Simulation summary

At the HSE06+D3 level, Pt4S3Br2 (I-4m2, No. 119) shows a net moment of 0.00 μB per atom.
At the DFT (r2SCAN) level, LaMnGa2Al (I-4m2, No. 119) shows a net moment of 0.77 μB per atom.
According to DFT (r2SCAN), PbMnF6 (Fm-3m, No. 225) has a net moment of 0.00 μB per atom.
According to r2SCAN+rVV10, Eu2PO3N (P-3m1) has a net moment of 2.00 μB per atom.